Computed values

Hf2TiAuC [P4/mmm] | r²SCAN | elastic constant (C11) 380 GPa | elastic constant (C12) 76.7 GPa | elastic constant (C13) 77.6 GPa | elastic constant (C33) 369 GPa | elastic constant (C44) 98.4 GPa | elastic constant (C66) 98.8 GPa
Si2Se3S [Cm] | r2SCAN+rVV10 | elastic constant (C46) 1.8 GPa